First-principles data

At the the study of adsorption in BEEF-vdW (on RPBE's structures) level, V₄AlSnC₂ (0001) (P6̄m2, No. 187) shows a Bayesian error estimate σ for the adsorption energy of hydrogen (BEEF-vdW) of 0.10 eV, a BEEF-vdW uncertainty in the adsorption energy of OH of 0.40 eV and a BEEF-vdW ensemble spread of the difference between the H* and OH* binding energies of 0.33 eV.
According to r2SCAN, Y₅Sn₄ (Cmce, No. 64) has a bulk modulus B of 64 GPa.